Calculated properties

r2SCAN gives the (001) surface plane of tetragonal PdCu<sub>5</sub>Se<sub>4</sub> (space group No. 81) a work function φ of 5.0 eV. r2SCAN gives the (10-14) surface plane of rhombohedral HfThN<sub>2</sub> (space group No. 166) a work function φ of 2.0 eV.